First-principles data

According to r2SCAN meta-GGA, PtAlCu10 (P-62m) has a theoretical density of 9.828 g/cm³, a ⟨d_NN⟩ of 2.557 angstrom, a lattice parameter a of 4.450 angstrom, a c-axis lattice parameter of 8.449 angstrom and an average nearest-neighbor distance at the 12-coordinate Pt site of 2.591 angstrom.

At the r2SCAN meta-GGA level, KSiO2H (Cmcm) shows a theoretical density of 1.441 g/cm³, a ⟨d_NN⟩ of 1.741 angstrom, a lattice parameter a of 6.554 angstrom, a c-axis lattice parameter of 7.461 angstrom and an average nearest-neighbor distance at the 3-coordinate Si site of 1.526 angstrom.